{"formula": "Al18Ga18N36 containing the C–Si defect complex", "xc": "HSE06 level and multiphonon plus radiative capture, with detailed balance", "DLTS peak temperature [K]": 295}